Task: estimate the HSE06 + transition-state theory with a kT/h prefactor result for a Si DB backed by three C atoms near the 4H-SiC(11-20)/SiO2 interface (0.8 Å into the 4H-SiC from interface 1, total charge +1, reaction: Si-H + H in a bond of the channel → bare Si + H2) (remark: one path at one site in one model; the bonds that change differ from those named; the H2 is bound to the site; may include a change elsewhere in the stack; this method missed its lab check).
Answer: decadic logarithm of the forward rate constant in 1/s, corrected for zero-point energy, at 125 °C 1.2, decadic logarithm of the forward rate constant in 1/s, corrected for zero-point energy, at 400 °C 6.2, base-10 logarithm of the reverse rate constant (s⁻¹) including zero-point energy at 125 °C 2.7 and base-10 logarithm of the reverse rate constant (s⁻¹) including zero-point energy at 400 °C 7.1